Computed values

EV93 predicts that sulfur substituting for oxygen (S_O) in SrB2MnO6 (R-3) (1-in-24 replacement) has a net spin moment of the cell of 12 μB and a largest spin moment on one atom of 2.839 μB.

TM predicts that a neutral O vacancy (site 2 of 5) in CdZn7O8 (Pmm2) (32-atom cell) has a calculated widest gap near the Fermi level of 0.604 eV and a calculated gap between filled and empty levels of 0.604 eV.